With DD-PBE0 on HSE06 geometries, we obtain for a defect pair of a hydrogen interstitial and boron at the silicon position in β-Si3N4 (charge -1, spin 1/2, about C1 symmetry, nucleus: N with 3 Si at 1.73 to 1.74 Å, 2.5 Å from the atom with the most spin) (remark: this charge is never the stable one) an isotropic ¹⁴N hyperfine coupling a of 4.08 MHz, an axial ¹⁴N hyperfine coupling b (A∥ = a + 2b) of 2.23 MHz, a quadrupole coupling eQVzz/h of ¹⁴N of -2.38 MHz and a net spin on the atom (in its Voronoi cell) of 0.035 electrons.
Calculations on a defect pair of a vacancy on the gallium sublattice and iron at the gallium position in GaN (charge -2, spin 3, about C1 symmetry, nucleus: N with 1 Fe at 1.84 Å and 2 Ga at 1.86 to 1.87 Å, 1.84 Å from the atom with the most spin) with PBEsol on HSE06 geometries (remark: not a gapped ground state in this method) yield an isotropic ¹⁴N hyperfine coupling a of 5.07 MHz, an axial ¹⁴N hyperfine coupling b (A∥ = a + 2b) of 1.13 MHz and a net spin on the atom (in its Voronoi cell) of 0.394 electrons.
With PBEsol on HSE06 geometries, we obtain for As on Al's site in wurtzite AlN (space group P63mc) (charge -1, spin 1/2, about Cs symmetry, nucleus: N with 3 Al at 1.82 to 1.83 Å, 2.49 Å from the atom with the most spin) (remark: this charge is never the stable one) an isotropic ¹⁴N hyperfine coupling a of 49.3 MHz, an axial ¹⁴N hyperfine coupling b (A∥ = a + 2b) of 9.06 MHz, a quadrupole coupling eQVzz/h of ¹⁴N of 0.71 MHz and a net spin on the atom (in its Voronoi cell) of 0.199 electrons.